Calculated properties

As measured, TaC (phase not stated) has a formation enthalpy of -144.1 kJ/mol (single crystal, 298.15 K, extrapolated to x = 1 from TaC_x data, oxygen bomb calorimetry). PET-OMAD-S (machine-learned potential) gives rhombohedral tantalum carbide (TaC) (space group R3m, rhombohedral) (remark: doubtful: it includes the strain energy of another functional's geometry) a formation energy per atom of 0.10 eV/atom.

PBE+D3(BJ) gives triclinic CdAg₂GeSe₄ (space group P1, triclinic) a formation energy per atom of -0.23 eV/atom.

PBE gives rhombohedral Ni₄GeSi₃ (space group R3, rhombohedral) (remark: doubtful: it includes the strain energy of another functional's geometry) a formation energy per atom of -0.28 eV/atom.

In experiments on Mo5Si3 (I4/mcm), the formation enthalpy is -67 kcal/mol (tetragonal T1, 298 K). PBE predicts that tetragonal pentamolybdenum trisilicide (space group I4/mcm, tetragonal) has a formation energy per atom of -0.27 eV/atom.

PBEsol gives Cd2SSe (space group P-4m2) a formation energy per atom of -0.58 eV/atom.

LDA gives Al2TeSe (space group R3m) a formation energy per atom of -0.51 eV/atom.

PBE gives orthorhombic FeSm₂TbSi₂ (space group Pnma, orthorhombic) a formation energy per atom of -0.54 eV/atom.

SevenNet-l3i5 (machine-learned potential) predicts that hexagonal Zn₂MgO₃ (space group P6₃mc, hexagonal) has a formation energy per atom of -1.84 eV/atom.